Task: estimate the r2SCAN ΔSCF on r2SCAN+rVV10 geometries result for a surface Hf atom (bonded to 6 O, and to O of the adsorbate; 1.6 Å below the adsorbate-free surface's top heavy atom; one of 2 alike) beside intact adsorbed Si(OEt)4 on (-111)-oriented monoclinic HfO2 after surface hydroxylation (2.3 × 10¹⁴ terminal and 2.3 × 10¹⁴ bridging OH groups/cm²) (coverage 0.76 per nm²) (remark: its lab check passed, but had no case like this; less sure for a transition metal in a compound).
Answer: core-level Hf 4f7/2 binding-energy shift (relative to the substrate's own line) -0.01 eV, initial-state part of the Hf 4f7/2 shift (relative to the substrate's own line) -0.11 eV and final-state (screening) part of the Hf 4f7/2 shift (relative to the substrate's own line) 0.10 eV